Simulation summary

| Compound | Space group | System | Theory | Remark | Theoretical energy band gap [eV] | lab value |
|---|---|---|---|---|---|---|
| Ca1 Ge2 Te3 | Immm, #71 | - | DD-RSH-CAM | - | 0.98 | - |
| Cd1 Ga1 Mg1 Ti1 | Pmmm, #47 | - | HSE12s | - | 0.00 | - |
| Ga3 Mo1 Zr4 | I4/mcm, #140 | 8 GPa | HSE12s | - | 0.00 | - |
| Al1 As5 Ga6 N2 | Cm, #8 | - | DFT-r2SCAN | - | 0.46 | - |
| Al3 Zn3 Zr2 | Pmmm, #47 | +0.75% biaxial strain parallel to (100) | DFT-PBEsol | - | 0.00 | - |
| NaInSbH | P63mc | - | DFT-PBEsol | - | 0.83 | - |
| Ge3 Mo5 | I4/mcm, #140 | +0.75% strain applied along the [001] axis | DFT-r2SCAN | - | 0.00 | unstrained Ge3 Mo5 (I4/mcm): band gap = 0 eV (metallic, no gap) |
| Au1 Rh1 Sb2 Ta12 | Pmm2, #25 | +1.6% biaxial strain parallel to (001) | DFT (LDA) | - | 0.00 | - |
| C15H15N3O2 | P-1 | at 1 GPa | HSE06+D3(BJ) | - | 1.91 | - |
| In3 Ti4 V1 | I4/mmm, #139 | - | DFT-PBEsol | - | 0.00 | - |
| Ag2CuInS4 | Ama2 | - | DFT-HSE06 | - | 0.00 | - |
| Hf5ZrZn2O2 | Amm2 | at 8 GPa | rev-vdW-DF2 | - | 0.00 | - |
| Al1 Ga1 P1 Ta6 | P6̄, #174 | fixed Zr₆AlGaP cell | r2SCAN+D3(BJ) | - | 0.00 | - |
| B2 Fe1 Os2 Zr1 | Cmmm, #65 | ↑↑↓ | DFT-HSE06 | - | 0.00 | - |
| YLuN2 | P-3m1 | +1.2% biaxial strain in the (0001) plane | DFT-HSE06 | - | 0.99 | - |
| zircon-type YbAsO₄ | - | +3% [001] uniaxial strain, lateral dimensions fixed | MS2 | 4f levels left out | 4.13 | - |